crystal & case & theory & remark & density of states within about 0.2 eV of the Fermi level [states/eV per atom] \\
\hline
NaCl-type SnAs & (001)-oriented surface, 17.2 Å film & DFT (PBEsol) & doubtful & 0.491 \\